| Formula | Space group | System | Method | Frequency of the lowest Γ-point optical mode (negative values denote imaginary frequencies) [cm⁻¹] |
|---|---|---|---|---|
| HfNiP | P-6m2 | -2.4% biaxial strain in the (0001) plane | HSE06 | 137.2 |